TaMoRu3Ag3 (P-6m2) was studied in HSE (remark: doubtful: it includes the strain energy of another functional's geometry), where its ΔE_f equals 0.36 eV per atom.
CaBeZn2S4 (P3m1, no. 156) was studied in r²SCAN, where its ΔE_f equals -1.20 eV per atom.